{"compound": "Mo2C (101) on a rhombohedral CuAlO2 (01-12) substrate", "method": "r2SCAN+rVV10", "remark": "this method failed a lab check: work of separation", "W_sep [J m-2]": 1.80}
{"compound": "P42/mnm TiO2(100) on P63/mmc MoSe2(0001), fit 2", "method": "r2SCAN+rVV10", "W_sep [J m-2]": 0.299, "shortest distance across the interface [Å]": 3.13, "interfacial dipole energy [eV]": 0.351}
{"compound": "MgBr2 (0001) on a Pd3P2S8 (0001) substrate", "method": "r2SCAN+rVV10", "W_sep [J m-2]": 0.0857, "shortest distance across the interface [Å]": 3.75, "interfacial dipole energy [eV]": 0.0416}
{"compound": "MoSe2 (0001) on an AlP (110) substrate", "method": "r2SCAN+rVV10", "W_sep [J m-2]": 0.256, "shortest distance across the interface [Å]": 3.35, "interfacial dipole energy [eV]": -0.0368}